Simulation summary

Calculations on a Re adatom on Cu(100) with r2SCAN+rVV10 (remark: this method missed its lab check on barriers; functionals disagree on its spin) yield a surface migration energy by the hopping mechanism, easiest direction of 0.700 eV and an exchange diffusion barrier with a surface atom of 0.674 eV.
With GGA-PBEsol, we obtain for a single Co adatom on Rh(111) with a quarter monolayer of C (remark: not checked against measurements; the search for paths was incomplete; a lower route may have been missed; the added element's arrangement is assumed) a surface migration energy by the hopping mechanism, easiest direction of 1.811 eV.
Calculations on an isolated Mo adatom on Ag(111) under 3% biaxial compressive strain with GGA-PBEsol (remark: not checked against measurements) yield a surface migration energy by the hopping mechanism, easiest direction of 0.025 eV.
With HSE06//r2SCAN+rVV10, we obtain for a single Ti adatom on bare anatase TiO2(101) (remark: the same calculation in r2SCAN+rVV10 missed its lab check on barriers; the adatom is metastable, as it's lower once it enters or rearranges the surface; it may sink or react before it hops; the program warned about an electronic state) a surface migration energy by the hopping mechanism, easiest direction of 1.805 eV.
With r2SCAN+rVV10, we obtain for an isolated Au adatom on Pt(111) under 3% biaxial compressive strain (remark: not checked against measurements; the adatom is partly embedded, or the surface buckles under it; probably depends on the cell's size; the program warned about an electronic state) a surface migration energy by the hopping mechanism, easiest direction of 0.150 eV.
With GGA-PBEsol, we obtain for Mo adatom on monolayer WS2, biaxial tensile strain ε = 3%, single-adatom limit (remark: the same calculation in r2SCAN+rVV10 missed its lab check on barriers; the search for paths was incomplete; the adatom is metastable, as it's lower once it enters or rearranges the surface; it may sink or react before it hops; a saddle lies slightly off the traced path; assumes that the spin changes freely along the path) a surface migration energy by the hopping mechanism, easiest direction of 1.446 eV.
Calculations on Au/m-ZrO2(-111) (single adatom, clean surface) with r2SCAN+rVV10 (remark: this method missed its lab check on barriers) yield a surface migration energy by the hopping mechanism, easiest direction of 0.387 eV and a hopping barrier in the direction with the second-lowest diffusion barrier of 0.502 eV.
Calculations on a single ruthenium adatom on a bare GaAs(110) surface with rev-vdW-DF2 (remark: the same calculation in r2SCAN+rVV10 missed its lab check on barriers; the adatom is only metastable, as it can enter the surface; a lower site may have been missed; the adatom is metastable, as it's lower once it enters or rearranges the surface; it may sink or react before it hops; it lies within the top layers, so is no ordinary adatom; assumes that the spin changes freely along the path; functionals disagree on its spin) yield a surface migration energy by the hopping mechanism, easiest direction of 0.966 eV.
Calculations on one Co adatom on strained Au(111) (εxx = εyy = +1.5%) with r2SCAN+rVV10 (remark: not checked against measurements) yield a surface migration energy by the hopping mechanism, easiest direction of 0.103 eV and an exchange diffusion barrier with a surface atom of 0.662 eV.
Calculations on an Al adatom on Re(0001) with GGA-PBEsol (remark: the same calculation in r2SCAN+rVV10 missed its lab check on barriers) yield a surface migration energy by the hopping mechanism, easiest direction of 0.221 eV.
Calculations on a N adatom on Ir(110) with GGA-PBEsol (remark: the same calculation in r2SCAN+rVV10 missed its lab check on barriers) yield a surface migration energy by the hopping mechanism, easiest direction of 1.198 eV and a hopping barrier in the direction with the second-lowest diffusion barrier of 1.215 eV.
With GGA-PBEsol, we obtain for single-atom Ti on H-saturated diamond(111) (one H per top-layer C) (remark: the same calculation in r2SCAN+rVV10 missed its lab check on barriers; a barrier under about 0.01 eV isn't resolved) a surface migration energy by the hopping mechanism, easiest direction of 0.002 eV.